Computed values

D03 Mn3Si was studied in DFT (PBEsol), where its EPC constant λ for minority-spin electrons equals 0.057 and its transport EPC parameter in the minority spin channel equals 0.06.
Within DFT (PBEsol), C14 MgCo2 (P63/mmc) is found to have an EPC constant λ for minority-spin electrons of 0.91 and a transport EPC parameter in the minority spin channel of 0.88.